First-principles data

We ran r2SCAN meta-GGA on an O atom (bonded to 1 In, 1 Ga and 2 Zn; 3.21 Å from the defect) at interstitial H (charge -1; as a hydroxyl; nearest metals Zn at 2.6 Å, Zn at 2.7 Å, In at 2.7 Å, In at 2.9 Å and Zn at 3.4 Å) in amorphous InGaZnO4 (a-InGaZnO4) (remark: such values missed their lab check; a learned potential made the glass; it may ionize in a larger cell; metals trap two of the electrons, and in HSE06 such forms are almost never as stable as charge +1) and found that its nuclear quadrupole coupling constant C_Q of ¹⁷O is 3.53 MHz and its EFG asymmetry parameter η is 0.29.

We ran PBE0-D3(BJ)//ωB97X-D3(BJ) on the H⁻ + CH3CHCH⁺ (rearranged) ion-pair channel of gas-phase C3H6 under electron impact (parent molecule: propene) (remark: not checked against measurements) and found that its thermodynamic threshold (T = 0 K) is 11.32 eV.

When an In atom (bonded to 5 O; 3.06 Å from the defect) at interstitial H (charge +1; as a hydroxyl; nearest metals In at 2.9 Å, In at 2.9 Å, In at 2.9 Å, In at 3.1 Å and In at 3.1 Å) in amorphous In2O3 (a-In2O3) is calculated with HSE06 on r2SCAN geometries (remark: such values missed their lab check, which had only other elements; a learned potential made the glass), the ¹¹⁵In quadrupolar coupling constant C_Q is -183 MHz.

We ran r2SCAN with semicore states on a Zn atom (bonded to 4 O at 1.94 to 2.02 Å) (the lower in coupling of 2 such) in amorphous In-Ga-Zn oxide (In:Ga:Zn = 1:1:2) (defect-free, quenched sample 1) (remark: such values missed their lab check; a learned potential made the glass) and found that its ⁶⁷Zn quadrupolar coupling constant C_Q is -11.4 MHz.

We ran RPBE//r2SCAN+rVV10 on the reaction H* + H* → H2(g) (recombinative desorption) at two neighbouring top atoms (Ga-H and Ga-H) on H-covered GaN(0001), with one In atom in the nearest like top site that isn't bonded to the site (H-covered to 0.75 monolayer, 1.05 nm² periodic surface cell) (remark: not checked against measurements) and found that its reaction energy ΔEr to the isolated products is 1.98 eV.

We ran ωB97M-V//ωB97X-D3(BJ) on the gas-phase dissociative ionization e⁻ + SiH2(OEt)2 → SiH2(OEt)⁺ + OEt + 2 e⁻ (remark: not checked against measurements; a structure keeps a stray imaginary mode) and found that its thermodynamic threshold (T = 0 K) is 11.78 eV.

When one Pt atom on free-standing monolayer 1H-MoSe2 with one Se vacancy in the upper face (where it lands from above, in a periodic sheet of 80 atoms) is calculated with HSE06+rVV10 on r2SCAN+rVV10 geometries, the HOMO energy relative to the vacuum level on the atom's side is -5.73 eV and the E_LUMO − E_vac (atom side) is -4.01 eV.

We ran r2SCAN molecular dynamics on one impact of a neutral 56 eV Ar atom on graphite(0001) (incident along the normal, aimed at a point 0.1 Å from the highest C atom, on a line that passes 0.10 Å from C at the top and 1.36 Å from C at the top, slab at 0 K, depths below the host's highest atom, negative above it) (remark: the total energy wasn't well conserved; one trajectory, not a mean) and found that its kinetic energy (KE) of the bombarding particle after 31.7 fs is 2.33 eV, its kinetic energy (KE) of the bombarding particle after 70 fs is 0.58 eV, its kinetic energy (KE) of the bombarding particle after 90.1 fs is 4.08 eV, its kinetic energy (KE) of the bombarding particle after 104.1 fs is 5.40 eV, its kinetic energy (KE) of the bombarding particle after 117.2 fs is 5.66 eV and its kinetic energy (KE) of the bombarding particle after 130.4 fs is 5.66 eV.

We ran harmonic transition-state theory on RPBE//rev-vdW-DF2 on the reaction Ti(CH3CH(CH2)CH3)Br3* + H* → TiBr3* + CH3CH(CH3)CH3* on Al-terminated γ-TiAl(110) (remark: a much lower path may exist) and found that its log10 k_fwd (s⁻¹ per site, unit coverages) at 200 °C is 2.3, its log10 k_fwd (s⁻¹ per site, unit coverages) at 300 °C is 4.3 and its log10 k_fwd (s⁻¹ per site, unit coverages) at 400 °C is 5.7.

When an O atom (bonded to 2 Ga at 1.87 to 1.89 Å, 1 Zn at 2.13 Å and 1 In at 2.48 Å; 2.8 Å from the defect's centre; 5.0 Å into the amorphous InGa3Zn2O8 from the interface) at an O vacancy (charge +2; 2.5 Å into the amorphous InGa3Zn2O8 from the interface) in a stack of amorphous HfO2 on amorphous InGa3Zn2O8 is calculated with r2SCAN ΔSCF on HSE06 geometries (remark: atoms' shifts narrowly missed their lab check; one small model of the interface; includes a wider rearrangement of the stack), the O 1s XPS peak shift toward higher binding energy from the average position inside the amorphous InGa3Zn2O8 before the defect is introduced is 1.02 eV.

When the gas-phase reaction MoOCl4 + H2O → MoOCl3(OH) + HCl is calculated with CCSD(T)//PBE0-D3(BJ) (remark: not checked against measurements; the barrier from the reactants' complex may be much higher), the one-step activation enthalpy at 298 K relative to the separated reactants is 24.5 kJ/mol.

We ran rev-vdW-DF2 on the elementary step CH3NC(CH3)O* + O* → CH3NC(CH2)O* + OH* on Ru(10-11) (remark: not checked against measurements) and found that its reaction energy for separately adsorbed reactants and products is 0.33 eV.

When P replacing Al at the coincidence heterointerface of NiAl(110) and the Si-terminated (111) face of 3C-SiC (one solute per 1.16 nm² of interface, lattice-matched at 10:14 surface cells with a 10.9° twist, mismatch strain of 1.4% and -0.6% taken up by SiC) is calculated with DFT (PBEsol) (remark: the same calculation in r2SCAN missed its lab check; an idealized interface, with no sites tried inside the SiC), the solute-induced change in the work of separation per solute atom in the Rice-Wang model, solute on the NiAl side after fracture (negative = embrittling) is 0.09 eV.

We ran r2SCAN-D4//PBE0-D3(BJ) on the gas-phase reaction AlCpCl2 → AlCl2 + Cp (remark: not checked against measurements) and found that its bond dissociation energy at 298 K (as an enthalpy) is 319.6 kJ/mol.

When an As monovacancy adjacent to P replacing As in CuAu-type InGaAs2 (ordered alloy, lowest-energy configuration along the migration path) is calculated with r2SCAN meta-GGA (remark: a rival form or path lies close; not checked against measurements), the lowest principal value of the elastic dipole tensor for q = +1, EF = E_VBM (positive = expansive) is -12.3 eV, the intermediate principal value of the elastic dipole tensor (positive = expansive) for charge state +1, Fermi level at the VBM is -6.4 eV and the largest principal value of the elastic dipole tensor in charge state +1 with the Fermi level at the VBM (positive for lattice expansion) is 1.8 eV.

When Al(CH3)2ClI adspecies on the Al termination of Al3Ti(110) is calculated with rev-vdW-DF2, the d_min(Cl–Al), adsorbate Cl to surface Al is 2.43 Å, the d_min(I–Al), adsorbate I to surface Al is 2.81 Å, the intramolecular Al–C bond length of the adsorbed species is 1.96 Å, the intramolecular Al–Cl bond length of the adsorbed species is 2.32 Å and the intramolecular Al–I bond length of the adsorbed species is 2.73 Å.

We ran HSE06-D3(BJ)//r2SCAN+rVV10 on the reaction Mo(CO)6 → Mo(CO)5* + CO at a full inhibitor layer of benzotriazole (bound by benzotriazole + NH2* → C6H4N3* + NH3; 3.4 per nm²) on amorphous Si3N4 with 4.3×10¹⁴ cm⁻² NH2 and 4.3×10¹⁴ cm⁻² NH (1.16 nm² supercell) (remark: not checked against measurements; its edge-sharing tetrahedra may be unusually reactive; one patch of a glass that a learned potential made; the slab has a lower form) and found that its reaction energy before product desorption, relative to the separated reactants is 1.19 eV and its reaction energy including product desorption, relative to the separated reactants is 1.32 eV.

When an O atom (bonded to 1 In, 1 Ga and 1 Zn at 1.82 to 2.06 Å) in non-crystalline In–Ga–Zn oxide with [In]:[Ga]:[Zn] = 2:1:1 (defect-free, melt-quenched sample 7) is calculated with r2SCAN meta-GGA (remark: such values missed their lab check; a learned potential made the glass), the nuclear quadrupole coupling constant C_Q of ¹⁷O is 5.23 MHz and the EFG asymmetry parameter η is 0.54.

We ran HSE06 hybrid DFT on isolated boron adatom on an unsupported 2H-MoS2 monolayer (remark: the same atoms are lower as another defect; such sites, shapes and spins missed their lab check) and found that its spin magnetic moment per supercell, charge state +2 is 1 μ_B, its B–S bond length to the nearest neighbor (q = +2) is 1.86 Å, its z(B) − z(outer atomic plane), charge state q = +2 is 0.49 Å, its net Bader charge of B in the +2 charge state is 1.25 e, its spin magnetic moment per supercell, charge state +1 is 0.0 μ_B and its B–S bond length to the nearest neighbor (q = +1) is 1.85 Å.

We ran DFT (PBEsol) on the band of the bend of OH bonded to two Al (the highest in wavenumber of 4 such; 6 modes per cell) at the reacting site before the step O-H* + O-MoF5* → (O)2MoF4* + HF (earlier: MoF6 binds at O-H and loses F as HF) on (0001)-oriented α-Al2O3 with a hydroxylated surface (15.3 bridging OH sites/nm²) (cell area 1.4 nm²) (remark: not checked against measurements; rough, from few k-points) and found that its IR intensity per cell summed over both in-plane directions is 1000 km/mol.

We ran r2SCAN+rVV10 on Mo-doped monoclinic ZrO2 (P21/c) with 6.25% of cation sites doped and charge-compensating cation vacancies on 3.12% of cation sites (unstressed, disorder represented by a single Zr29Mo2O64 quasirandom cell) (remark: not checked against measurements) and found that its bulk modulus (Voigt–Reuss–Hill average) is 155 GPa and its modulus of rigidity (Hill average) is 87 GPa.

When the reaction SiCl2N(C(CH3)(NCH(CH3)2))(CH(CH3)2)* → SiClN(C(CH3)(NCH(CH3)2))(CH(CH3)2)* + Cl* on Ni/Si-terminated NiSi(111) is calculated with rev-vdW-DF2 (remark: the barrier may be too low, as DFT didn't follow the whole path), the length of the breaking Si-Cl bond in the transition state is 2.68 Å, the ν_imag of the transition state (magnitude, slab frozen) is 26 cm-1, the net Bader charge on the adsorbate in the activated complex is -1.45 e and the ΔZPE‡ (forward) is -0.07 eV.

We ran r2SCAN+rVV10 on phenylphosphonic acid adsorbed on bare copper(111) (0.88 nm² supercell) and found that its E_ads of the molecule (negative = bound) is -1.43 eV.

When one impact of a neutral 25 eV He atom on bare W(100) slab (incident along the normal, on a line that passes 0.42 Å from W at the top and 1.76 Å from W 1.5 Å below the top, slab at 0 K) is calculated with r2SCAN molecular dynamics (remark: not checked against measurements; one trajectory, not a mean), the N_broken (slab bonds, final) is 0.00.

We ran r2SCAN meta-GGA on interstitial hydrogen in amorphous indium gallium zinc oxide (In:Ga:Zn = 1:3:6) (charge +1, H bonded to an O whose neighbours are Zn at 1.98 Å, Zn at 2.15 Å, In at 2.33 Å, next O at 1.85 Å from the H) (remark: a learned potential made the glass; this method's wavenumbers just missed their lab check) and found that its O-H stretching mode frequency (harmonic) is 3373 cm-1, its interatomic distance of the O–H bond is 0.983 Å and its Bader charge on H is 0.60 e.

When the etch step (*Ge)(*GeH)(*Si)SiH + HF(g) → (*Ge)(*GeH)(*Si)SiF + H2(g) (HF replacing H) on Si0.5Ge0.5(100)-(2×1) slab with every dimer atom bonded to a single H (Si site with initial d(Si–H) = 1.49 Å, d(Si–Si) = 2.36 Å, d(Si–Ge) = 2.40, 2.45 Å, 1.22 nm² supercell) is calculated with HSE06-D3(BJ)//r2SCAN+rVV10 (remark: r2SCAN+rVV10 missed its lab check on barriers; one random arrangement of the alloy), the activation barrier relative to the adsorbed state is 1.43 eV, the energy of the TS referenced to the separated reactants is 1.24 eV, the reverse reaction barrier with the products still adsorbed is 2.17 eV and the effective activation energy Ea,eff (largest uphill climb from any state to a later one, desorption included) is 1.43 eV.

We ran r2SCAN ΔSCF on the metal atom (of those within 4 Å) whose 1s level changes most at interstitial H (charge +1) in non-crystalline In–Ga–Zn oxide with [In]:[Ga]:[Zn] = 1:2:1 (remark: not checked against measurements; a learned potential made the glass; some sites include a lasting rearrangement of the glass) and found that its Ga 2p binding energy shift scatter (1σ, 5 sites where the selected atom is Ga) is 0.42 eV, its In 3d binding energy shift scatter (1σ, 5 sites where the selected atom is In) is 0.16 eV and its Zn 2p binding energy shift scatter (1σ, 5 sites where the selected atom is Zn) is 0.07 eV.

When the gas-phase ion-pair formation e⁻ + AlMe(OMe)2 → Al(OMe)2⁺ + CH3⁻ + e⁻ is calculated with CCSD(T)//ωB97X-D3(BJ) (remark: not checked against measurements), the thermodynamic threshold (T = 0 K) is 10.35 eV.

We ran r2SCAN meta-GGA on defect complex of an oxygen vacancy and an added nitrogen atom near the a-Al2O3/a-InGaZn4O7 heterointerface (in the amorphous Al2O3, 0.4 Å away from interface 2) (remark: one site in one model; the same calculation in HSE06 missed its lab check) and found that its trap energy ET − EV for the +1/-1 transition, with respect to the a-InGaZn4O7 valence band is 0.58 eV.

When a Si-centred dangling bond with mixed Si₂Ge back-bonding in HfO2/SiO2/Si0.75Ge0.25(001) strained to Si (0.4 Å into the Si0.75Ge0.25 from interface 1, the upper (001) face of Si0.75Ge0.25 against SiO2, total charge 0, reaction: Si-H → bare Si + H in a nearby bond) is calculated with r2SCAN meta-GGA (remark: one path at one site in one model; the products have a lower arrangement; the same calculation in HSE06 missed its lab check), the activation energy for the reverse reaction, Ea,r is 0.61 eV and the reaction energy, ΔE is 1.84 eV.

When the reaction RuI* → Ru* + I* on Ru/Si-terminated CsCl-type RuSi(110) is calculated with optB88-vdW//rev-vdW-DF2 (remark: this method puts whole depositions too far uphill), the reaction energy for separately adsorbed reactants and products is 0.38 eV.

We ran transition-state theory on optB88-vdW//r2SCAN+rVV10 (no better than guessing on published processes) on the initial uptake of tricarbonyl(2,3-dimethylbutadiene)ruthenium with no inhibitor on Si(100)-(2×1), with one Cl on each dimer atom versus methylated amorphous SiO2 (a model of SiOCH), with 2.8 Si-CH3 and 1.4 OH per nm² (precursor at 10 Pa) (remark: r2SCAN+rVV10 missed its lab check on sticking probabilities; first steps on ideal surfaces, not a film's selectivity; one patch of a glass that a learned potential made; the limits are for a further step that takes 1 s or no time; the slab may have a lower form; this approach missed its lab check on selectivity; uptake on Cl-terminated Si may be too low; uptake on SiOCH may be too low) and found that its lower limit of log₁₀[r_uptake(Cl-terminated Si)/r_uptake(SiOCH)] at 250 °C is -4.8, its lower limit of log₁₀[r_uptake(Cl-terminated Si)/r_uptake(SiOCH)] at 350 °C is -3.6, its upper-bound log10 relative uptake rate on Cl-passivated Si with respect to SiOCH at 250 °C is -3.0 and its upper-bound log10 relative uptake rate on Cl-passivated Si with respect to SiOCH at 350 °C is -1.1.